| Compound | Space group | Functional | Rigidity modulus [GPa] | Elastic modulus [GPa] | Transverse contraction ratio | ρ_calc [g/cm3] | B [GPa] | A^U |
|---|---|---|---|---|---|---|---|---|
| LaMgBi2 intermetallic | P4/nmm | r²SCAN+rVV10 | 27.1 | 68.9 | 0.27 | 8.10 | 50.1 | 0.19 |